Calculated properties

reaction SiCl* → Cl* + Si* on Si-terminated HfSi(210) (axes b < c < a) by rev-vdW-DF2 (remark: not checked against measurements) => energy of reaction with all species adsorbed separately -0.46 eV
iPrOH adsorbed on α-cristobalite SiO2(101) with 4.9 single silanols per nm², coverage 0.61 per nm², intact by RPBE-D3//r2SCAN+rVV10 (remark: the same calculation in r2SCAN+rVV10 missed its lab check) => E_ad (negative values indicate attraction to the surface) -0.77 eV